Computed values

With r2SCAN+SOC, we obtain for Ge2SiZr in P-4m2 a near-Fermi-level density of states (DOS, window half-width ≈ 0.2 eV) of 0.375 states/eV per atom and an average Fermi velocity of 3.078 10⁵ m/s. With PET-OMAD-S (machine-learned potential), we obtain for Ta2MoLi in Fm-3m (on the lattice of Ta2MoZn) (remark: without LO-TO splitting) a highest Γ-point phonon frequency of 456 cm⁻¹. Measurements on La2O2Se (P-3m1) find a = 4.07, c = 7.124 Å (hexagonal La2O3 type). With PBE, we obtain for La2O2Se in P-3m1 an a of 4.098 angstrom, a unit cell dimension c of 7.183 angstrom, a crystallographic density Dx of 6.179 g/cm³, a mean NN distance of 2.557 angstrom, a shortest La nearest-neighbour distance of 2.410 angstrom and a longest La bond length in the first coordination shell of 2.448 angstrom. With r²SCAN, we obtain for GeO6Ti2 in C222 a calculated Eg of 4.10 eV. With PBE, we obtain for BaGeInNi2 in I4mm a ΔHf of -0.32 eV per atom. Calculations on GePdPt7Si7 in Pm with r²SCAN yield a V/N of 15.2 Å³ per atom. With LDA, we obtain for Cl4Pa in I41/amd a calculated Eg of 0.00 eV. Calculations on CdMnTe2 in R3m (magnetic moments reversed on every other (10-10) plane) with PBEsol yield a maximum site-projected spin moment of 4.115 Bohr magnetons and an energy relative to the FM-initialized state of -101.9 meV per Mn atom. With PBE, we obtain for Ba2O6SnTi in Amm2 an electron band mass of 0.43 m_0. With HSE06, we obtain for Ca2F8GeSn in P4mm a calculated direct band gap of 4.798 eV. Calculations on cubic perovskite MoO3Pb in Pm-3m (in the BaMoO3 lattice) with PBE yield a near-Fermi-level density of states (DOS, window half-width ≈ 0.2 eV) of 0.450 states/eV per atom, a modulus of rigidity (Hill average) of 44.01 GPa, an E_Hill of 120.8 GPa, an elastic constant C11 of 242.9 GPa, an elastic constant C12 of 115.9 GPa and an elastic constant C44 of 34.32 GPa. Calculations on SnWO5 in Pm with PBE yield a hole conductivity effective mass (directional harmonic mean) of 2.181 m_0. Calculations on VTaO4 in I-4m2 (spins alternating (101) planes) with PBEsol yield a net magnetic moment μ of 0.00 Bohr magnetons per atom. Calculations on PS3Ti in R-3 with r²SCAN yield a near-Fermi-level density of states (DOS, window half-width ≈ 0.2 eV) of 0.244 states/eV per atom, a near-EF spin polarization of -37.85 % and a maximum site-projected spin moment of 0.850 Bohr magnetons. With mBJ, we obtain for Ba3Sn2O7 in I4/mmm an electron band mass of 0.43 m_0. Calculations on orthorhombic N2SiZn (uniaxial strain ∥ [100]: -1.5%) with HSE06@PBE yield a calculated direct band gap of 5.160 eV. With PBE, we obtain for Si2TiW in Pmm2 a near-Fermi-level density of states (DOS, window half-width ≈ 0.2 eV) of 0.418 states/eV per atom and an average Fermi velocity of 5.758 10⁵ m/s. With PBE, we obtain for BiO3Ti in Pm-3m a ΔHf of -1.94 eV per atom. With PBE, we obtain for BaSc4Si3 in P4/mmm a bulk modulus of 59 GPa. Calculations on ordered Mg0.5Zn0.5F2 in I41/amd (at p = 7.5 GPa) with PET-OMat-S (machine-learned potential) yield a V/N of 10.1 Å³ per atom. With r²SCAN, we obtain for Al3Cd3InO12Sc2 in Cm a V/N of 12.0 Å³ per atom. With rigid-ion Morse (force field), we obtain for SnGeO4 in Pmn21 (-1% uniaxial strain along [100]) a V/N of 10.6 Å³ per atom. When HfN (Fm-3m) is measured, the Debye temperature is 291 K (NaCl type, 298 K, diffraction, X-ray Debye-Waller factors). Calculations on rocksalt HfN in Fm-3m with CHGNet 0.3.0 (machine-learned potential) yield a longitudinal acoustic velocity (polycrystalline average) of 4.738 km s⁻¹, a transverse elastic wave velocity in the polycrystal of 1.810 km s⁻¹ and an elastic Debye temperature θD of 269.8 K. Calculations on ordered MoSe0.25S1.75 in Cm (biaxially strained by +1.5% in the (001) plane) with MACE-MPA-0+D3(BJ) (machine-learned potential) yield a strain energy of 4.405 meV/atom and a mean biaxial stress (tension positive) of 2.521 GPa.